crystal, space group, method, mean plasma frequency [eV]
SbTe₂, "P3̄m1, No. 164", "r²SCAN+rVV10, from the Fermi surface", 4.89
Hf₂ZnN, "Cmcm, No. 63", "r²SCAN, from the Fermi surface", 3.48
WC-type ZrSe, P-6m2, "r²SCAN, from the Fermi surface", 1.06
PdTeI, "P4₂/mmc, No. 131", "r²SCAN+rVV10, from the Fermi surface", 4.02
Hf₄NbN₄, "I4/m, No. 87", "r²SCAN, from the Fermi surface", 3.81
La₂SbO, "P4/nmm, No. 129", "r²SCAN, from the Fermi surface", 3.21
Pd3Bi2S2, I213, "r²SCAN+rVV10, from the Fermi surface", 3.44
Ca₂Ga, "C2/m, No. 12", "r²SCAN, from the Fermi surface", 2.59
ZrIr, "Cmcm, No. 63", "r²SCAN, from the Fermi surface", 4.26
TaZn₃, "Pm3̄m, No. 221", "r²SCAN, from the Fermi surface", 4.87
ZnTi₄N₃, "P6₃/mmc, No. 194", "r²SCAN, from the Fermi surface", 3.15
Ir₂Si, "Pnma, No. 62", "r²SCAN, from the Fermi surface", 3.18
TiTa₂Mo, "Immm, No. 71", "r²SCAN, from the Fermi surface", 5.66
SrRhBi, "Pnma, No. 62", "r²SCAN, from the Fermi surface", 3.16
Nb₂InB, "P6₃/mmc, No. 194", "r²SCAN, from the Fermi surface", 3.01
K₂Ta₁₅O₃₂, "R3̄, No. 148", "r²SCAN, from the Fermi surface", 0.38
TaCo₂Al₅, "I4/mmm, No. 139", "r²SCAN, from the Fermi surface", 1.83
Li₃Sr₃Ag, "Imm2, No. 44", "r²SCAN, from the Fermi surface", 3.39
YHfN₂, "R3̄m, No. 166", "r²SCAN, from the Fermi surface", 6.38
Sc₅Ru, "C2/m, No. 12", "r²SCAN, from the Fermi surface", 1.91
Sc₅Se₄, "I4/m, No. 87", "r²SCAN, from the Fermi surface", 1.93
Nb3S2, I4/mmm, "r²SCAN+rVV10, from the Fermi surface", 4.47
Rh3In2S2, R-3m, "r²SCAN, from the Fermi surface", 3.06
Sc₃SnB, "Pm3̄m, No. 221", "r²SCAN, from the Fermi surface", 1.53